DFT results

compound	symmetry	method	bulk modulus [GPa]
CaMn2N2	P-3m1	r2SCAN	115